Computed values

Within ωB97X-D3(BJ), gaseous SiF2 (name: silicon difluoride) is found to have a Si–F distance (center to ligand) of 1.606 Å and an angle between two Si–F bonds of 101 °.

Within ωB97X-D3(BJ), the reactant complex of the gas-phase silylation RuF5 + Si2H6 → Ru(SiH3)F4 + SiH3F (quartet) is found to have a Si–F distance (bond formed in the reaction) of 3.06 Å and a Si–F Mayer BO (bond made in the reaction) of 0.00.

Within ωB97X-D3(BJ), the transition state for gas-phase ligand exchange between SiF4 and Al(CH3)3 to give SiF3CH3 and Al(CH3)2F (singlet PES) is found to have an interatomic distance R(Si-F) of the cleaving bond of 1.66 Å, a Mayer bond order of the breaking Si–F bond of 0.85, an interatomic distance R(Al-C) of the cleaving bond of 2.02 Å, a Mayer bond order of the breaking Al–C bond of 0.78, a distance between the Si and C atoms of the bond being made of 2.43 Å and a Mayer bond order (MBO) of the Si–C bond being formed of 0.41.

gaseous SiFI⁻ (doublet, anion of: fluoroiodosilylene) was studied in ωB97X-D3(BJ), where its distance between Si and F equals 1.672 Å, its distance between Si and I equals 2.646 Å and its F–Si–I angle equals 97 °.

Within B3LYP-D4/C-PCM, the second intermediate in the aqueous cleavage of the Si-F bond of Si(OH)3-F by water (helped by H3PO4) (3 further explicit waters, etchant at 1 mol/L, associative path; at this point: adduct) is found to have an interatomic distance r(Si-F) for the bond to the departing group of 1.716 Å.

Within B3LYP-D4/C-PCM, the second transition state in the aqueous cleavage of the Si-F bond of Si(SiH3)3-F (a cluster model of silicon after a halogen's etch) by water (helped by HF) (3 further explicit waters, etchant at 1 mol/L, associative path; at this point: Si-F breaks and H transfer) is found to have an interatomic distance r(Si-F) for the bond to the departing group of 2.173 Å and an imaginary frequency magnitude of 385 1/cm.

the gas-phase abstraction IrF6 + SiH3 → IrF5 + SiH3F was studied in ωB97X-D3(BJ), where its Si-F distance (new bond, second product) equals 1.61 Å, its Mayer bond order between the newly bonded Si and F atoms in the second product equals 1.06 and its Hirshfeld atomic charge of Si in the second reaction product equals 0.43 e.

gaseous SiFClI⁺ (singlet, cation of: chlorofluoroiodosilyl radical) was studied in ωB97X-D3(BJ), where its distance between Si and F equals 1.547 Å, its distance between Si and Cl equals 1.943 Å, its distance between Si and I equals 2.284 Å, its Cl–Si–F angle equals 115 °, its Cl–Si–I angle equals 125 ° and its F–Si–I angle equals 119 °.

the association complex formed by GaF3 and Si2H6 in the gas phase before they exchange ligands to yield GaHF2 and SiH3SiH2F (singlet spin state) was studied in ωB97X-D3(BJ), where its Si–F distance (bond formed in the reaction) equals 3.13 Å and its Si–F Mayer BO (bond made in the reaction) equals 0.03.

the transition state for gas-phase ligand exchange between MoOF4 and SiH(CH3)3 to give MoH(O)F3 and SiF(CH3)3 (singlet PES) was studied in ωB97X-D3(BJ), where its distance between the Si and F atoms of the bond being made equals 2.04 Å and its Mayer bond order (MBO) of the Si–F bond being formed equals 0.37.

gaseous SiF2(NH2)2⁺ (doublet, cation of: diaminodifluorosilane) was studied in ωB97X-D3(BJ), where its Si–F distance (center to ligand) equals 1.553 Å, its Si–N distance (center to ligand) equals 1.722 Å, its angle between two Si–F bonds equals 116 °, its F–Si–N angle equals 111 ° and its angle between two Si–N bonds equals 96 °.

Within ωB97X-D3(BJ), gaseous SiFI3⁻ (doublet, anion of: fluorotriiodosilane) is found to have a distance between Si and F of 1.620 Å, a smallest silicon–iodine internuclear separation (central atom to ligand) of 2.514 Å, a longest centre–ligand distance r_max(Si–I) of 2.635 Å, a minimum F-Si-I angle of 96 °, a largest angle subtended at Si by F and I of 101 ° and a smallest angle between two Si–I bonds at the same Si atom of 106 °.

Within B3LYP-D4/C-PCM, the first intermediate in the aqueous cleavage of the Si-F bond of Si(OSiH3)(OH)2-F (a cluster model of fluorinated SiO2) by acid hydrolysis with H3O⁺ (3 further explicit waters, etchant at 1 mol/L, associative path; at this point: adduct) is found to have an interatomic distance r(Si-F) for the bond to the departing group of 1.689 Å.

Within B3LYP-D4/C-PCM, the first transition state in the aqueous cleavage of the Si-F bond of Si(OSiH3)3-F (a cluster model of fluorinated SiO2) by water (helped by NH4⁺) (3 further explicit waters, etchant at 1 mol/L, associative path; at this point: Si-O forms) is found to have an interatomic distance r(Si-F) for the bond to the departing group of 1.654 Å, an imaginary frequency magnitude of 114 1/cm, an internuclear distance of the nascent Si–O bond of 2.279 Å and an angle of the bond being formed to the leaving-group bond of 178 °.

the transition state of the gas-phase reaction MoOF4 + Si(OH)(OSiH3)3 → MoO(OH)F3 + SiF(OSiH3)3 (singlet path; second reactant: a molecular model of a lone silanol; surface modeled: silica) was studied in ωB97X-D3(BJ), where its distance between the Si and F atoms of the bond being made equals 1.78 Å and its Mayer bond order (MBO) of the Si–F bond being formed equals 0.64.

Within ωB97X-D3(BJ), the transition state for gas-phase ligand exchange between SiF4 and Zn(C2H5)2 to give SiF3CH2CH3 and Zn(C2H5)F (singlet PES) is found to have an interatomic distance R(Si-F) of the cleaving bond of 1.66 Å, a Mayer bond order of the breaking Si–F bond of 0.92, an interatomic distance R(Zn-C) of the cleaving bond of 2.14 Å, a Mayer bond order of the breaking Zn–C bond of 0.46, a distance between the Si and C atoms of the bond being made of 2.12 Å and a Mayer bond order (MBO) of the Si–C bond being formed of 0.71.